RPBE predicts that a V adatom on W(100) (remark: the same calculation in r2SCAN+rVV10 missed its lab check on barriers) has a hopping barrier along the easiest diffusion direction of 1.311 eV, a ΔE_hop, second easiest direction of 1.762 eV and an adatom–surface atom exchange barrier, Eex of 2.096 eV.
r2SCAN+rVV10 predicts that a single Ti adatom on Pt(111) under 1.5% of biaxial tension (remark: not checked against measurements; the slab's magnetism may be an artefact) has a hopping barrier along the easiest diffusion direction of 0.286 eV.
r2SCAN+rVV10 in VASP gives a single Si atom adsorbed on monolayer 1T-SnS2 (remark: this method missed its lab check on barriers; may depend on the cell and k-mesh) a hopping barrier along the easiest diffusion direction of 0.325 eV.
GGA-PBEsol predicts that a Sb adatom on Nb(110) (remark: the same calculation in r2SCAN+rVV10 missed its lab check on barriers) has a hopping barrier along the easiest diffusion direction of 0.408 eV.
RPBE predicts that a single Ag adatom on Au(111) under 1.5% of biaxial tension (remark: not checked against measurements) has a hopping barrier along the easiest diffusion direction of 0.079 eV.
r2SCAN+rVV10 predicts that a single Sn adatom on Rh(111) (remark: this method missed its lab check on barriers; the slab's magnetism may be an artefact) has a hopping barrier along the easiest diffusion direction of 0.135 eV.
RPBE predicts that a single In adatom on Pd(100) (remark: the same calculation in r2SCAN+rVV10 missed its lab check on barriers; the slab's magnetism may be an artefact) has a hopping barrier along the easiest diffusion direction of 0.490 eV and an adatom–surface atom exchange barrier, Eex of 0.758 eV.
GGA-PBEsol predicts that a Hf adatom on Re(0001) (remark: the same calculation in r2SCAN+rVV10 missed its lab check on barriers) has a hopping barrier along the easiest diffusion direction of 0.262 eV.
r2SCAN+rVV10 gives a single Bi adatom on F-terminated Si(111) (one F per surface Si atom) (remark: this method missed its lab check on barriers; the search for paths was incomplete; the adatom is metastable, as it's lower once it enters or rearranges the surface; an idealized termination) a hopping barrier along the easiest diffusion direction of 0.010 eV.
rev-vdW-DF2 gives the Os monomer on monolayer WSe2 (remark: the same calculation in r2SCAN+rVV10 missed its lab check on barriers; the adatom is metastable, as it's lower once it enters or rearranges the surface; assumes that the spin changes freely along the path) a hopping barrier along the easiest diffusion direction of 1.382 eV.
RPBE predicts that a lone Co adatom on the Cu-alloyed Mo(110) surface, with Cu in 25% of top-layer sites (remark: not checked against measurements; functionals disagree on its spin; the added element's arrangement is assumed) has a hopping barrier along the easiest diffusion direction of 0.655 eV and an adatom–surface atom exchange barrier, Eex of 0.781 eV.
GGA-PBEsol predicts that a single Ir adatom on Zr(0001) (remark: the same calculation in r2SCAN+rVV10 missed its lab check on barriers; the adatom is metastable, as it's lower once it enters or rearranges the surface) has a hopping barrier along the easiest diffusion direction of 0.457 eV.
r2SCAN+rVV10 predicts that one Pt adatom on the Ru(0001) surface biaxially compressed by 1.5% (remark: not checked against measurements) has a hopping barrier along the easiest diffusion direction of 0.242 eV.
RPBE gives an Os adatom on Ag(111) (remark: the same calculation in r2SCAN+rVV10 missed its lab check on barriers) a hopping barrier along the easiest diffusion direction of 0.033 eV.
GGA-PBEsol predicts that a single Re adatom on Cu(111) (remark: the same calculation in r2SCAN+rVV10 missed its lab check on barriers) has a hopping barrier along the easiest diffusion direction of 0.006 eV.
RPBE predicts that a single P atom adsorbed on clean RuAl(110) (remark: the same calculation in r2SCAN+rVV10 missed its lab check on barriers) has a hopping barrier along the easiest diffusion direction of 1.122 eV.
GGA-PBEsol gives the Pt monomer on monolayer MoSe2 (remark: the same calculation in r2SCAN+rVV10 missed its lab check on barriers) a hopping barrier along the easiest diffusion direction of 0.695 eV.
RPBE predicts that a Pt adatom on Hf(0001) (remark: the same calculation in r2SCAN+rVV10 missed its lab check on barriers; the slab's magnetism may be an artefact) has a hopping barrier along the easiest diffusion direction of 0.374 eV.
r2SCAN+rVV10 predicts that a single Ir adatom on bare InP(110) (remark: this method missed its lab check on barriers; the adatom is metastable, as it's lower once it enters or rearranges the surface; it may sink or react before it hops; it lies within the top layers, so is no ordinary adatom; probably depends on the cell's size) has a hopping barrier along the easiest diffusion direction of 0.467 eV.
r2SCAN+rVV10 gives a single adsorbed Hf atom on θ-TaN(0001) bearing a full NH layer at the next N positions (remark: this method missed its lab check on barriers; it has partly or wholly broken a bond of the surface; the program warned about an electronic state; the slab's magnetism may be an artefact; an idealized termination) a hopping barrier along the easiest diffusion direction of 1.783 eV.
GGA-PBEsol gives a lone iron adatom on otherwise adsorbate-free β-Si3N4(0001) (remark: the same calculation in r2SCAN+rVV10 missed its lab check on barriers; the surface is metastable, as it has a lower form) a hopping barrier along the easiest diffusion direction of 1.699 eV.